formula	space group	case	theory	remark	result
ordered BaW0.5Mo0.5O4	I-4	Cl at the O position (ClO) (next to 1 W), 1 in 16	DFT-r2SCAN	doubtful: differences from other cells or methods may come from unequal k-meshes, smearings or other settings	max. atomic spin moment ms 0.322 Bohr magnetons
Cs2InCrI6	Fm-3m	-	DFT-HSE06	not the ground state	max. atomic spin moment ms 3.285 Bohr magnetons
MnRh2S4	I41/amd	-	DFT-PBEsol	-	max. atomic spin moment ms 3.576 Bohr magnetons
HoOF	R-3m	(0001) surface, 6.3 Å film	HSEsol	-	max. atomic spin moment ms 3.954 Bohr magnetons
LaCrCl5F	I4mm	-	optPBE-vdW	-	max. atomic spin moment ms 2.800 Bohr magnetons
Gd2ZrO5	Cmcm	(001) face, 5.4 Å film	DFT-r2SCAN	-	max. atomic spin moment ms 6.749 Bohr magnetons
PdNiF2	R-3m	(11-20) face, 4.3 Å film	DFT-PBEsol	-	max. atomic spin moment ms 1.496 Bohr magnetons
ScAl2N3	P3m1	neutral vacant Sc site (VSc) (site 2 of 2), 48-atom cell	DFT-r2SCAN	-	max. atomic spin moment ms 0.528 Bohr magnetons
Mn2GeBr6	C2/m	isolated sheet, 1 layer	rMS-RPBEl	-	max. atomic spin moment ms 4.521 Bohr magnetons
MoGaO3	C2/c	-	DFT-HSE06	not the ground state	max. atomic spin moment ms 1.993 Bohr magnetons
Mn2TiS4	C2/m	(010) face, 6.6 Å film	DFT-r2SCAN	-	max. atomic spin moment ms 4.422 Bohr magnetons
TaMn4Al3	P4/mmm	(110) face, 4.2 Å film	DFT-PBEsol	-	max. atomic spin moment ms 2.803 Bohr magnetons
UNCl	P4/nmm	(100) face, 3.8 Å film	PBEsol+SOC	-	max. atomic spin moment ms 1.602 Bohr magnetons; maximum on-site orbital magnetic moment (absolute value) 2.641 Bohr magnetons
MoO2	-	(111) film, about 8 Å thick, with S for the outermost O	DFT-HSE06	-	max. atomic spin moment ms 1.418 Bohr magnetons
BaCrS2	P4/nmm	(100) face, 11.4 Å film	DFT-HSE06	-	max. atomic spin moment ms 3.592 Bohr magnetons
NiGeO3	R-3	-	DFT-PBEsol	-	max. atomic spin moment ms 1.568 Bohr magnetons
MnPtCu2	I4/mmm	(100) surface, 3.7 Å film	DFT-PBEsol	-	max. atomic spin moment ms 4.024 Bohr magnetons
K2IrO4	C2/m	neutral vacant Ir site (VIr), 28-atom cell	r2SCAN+D3(BJ)-ATM	doubtful: differences from other cells or methods may come from unequal k-meshes, smearings or other settings	max. atomic spin moment ms 0.980 Bohr magnetons
CuMoO4-III	P-1	-	DFT (LDA)	not the ground state	max. atomic spin moment ms 0.590 Bohr magnetons
AgCrTe2	R-3m	(11-20) surface, 3.9 Å film	r2SCAN+SOC	-	max. atomic spin moment ms 3.487 Bohr magnetons; maximum on-site orbital magnetic moment (absolute value) 0.011 Bohr magnetons
Sr3V2O8	R-3m	Sn at the vanadium position (Sn_V), 25% Sn	LDA+U	doubtful: the cell's symmetry or starting geometry may have kept it from a lower structure	max. atomic spin moment ms 0.312 Bohr magnetons
Fr2MoOCl5	I4mm	(100) face, 7.3 Å film	PBEsol+SOC	-	max. atomic spin moment ms 0.801 Bohr magnetons; maximum on-site orbital magnetic moment (absolute value) 0.026 Bohr magnetons
CuCr2Te4	I41/amd	Fe at the Cu position (FeCu), 1 in 4	DFT (LDA)	-	max. atomic spin moment ms 3.248 Bohr magnetons
La2Cu9Mn3P7	P-6	-	HISS	not the ground state	max. atomic spin moment ms 4.437 Bohr magnetons